formula	case	theory	remark	Mo 3d5/2 binding energy (referenced to the Fermi level, calibrated to one measured line) [eV]	Mo 3d5/2 CLS relative to the substrate component [eV]	initial-state contribution to the Mo 3d5/2 core-level shift relative to the substrate peak [eV]	Mo 3d5/2 final-state shift vs. the substrate line [eV]
Mo(110) (clean surface)	surface Mo atom (bonded to 10 Mo, and to Br of the adsorbate; level with the adsorbate-free surface's top heavy atom; one of 4 alike) beside reacted TiBr4 (split into Br2Ti (on Mo) and 2 × Br (on Mo)), areal coverage of 0.89 per square nanometer	r²SCAN ΔSCF on r²SCAN+rVV10 geometries	its lab check passed, but had no case like this; other products may be lower	227.72	-0.18	-0.06	-0.12